When Ru28B12O (P3m1, #156) (non-spin-polarized) is calculated with DFT-r2SCAN, the calculated bandgap energy is 0.0 eV.
We ran DFT-r2SCAN on CsPO2NH (R-3, #148) and found that its bulk modulus is 28 GPa.